Calculated properties

AlMe2Cl adsorbed on bare diamond(100), with symmetric dimers (2×1) (coverage 0.99 per nm², intact) was studied in r²SCAN+rVV10 (remark: partly dissociated, with a bond stretched by over 18%; at best metastable, as a reacted form is lower in r2SCAN+rVV10), where its ΔE_vac on adsorption equals -0.10 eV.